{"compound": "ordered Ta₂.₇₅Nb₀.₂₅Cr", "space_group": "Pm3̄m", "method": "PBEsol", "energy of formation [eV/atom]": 0.1}
{"compound": "LiCdBO₃", "space_group": "P1̄", "method": "PBEsol", "energy of formation [eV/atom]": -2.0}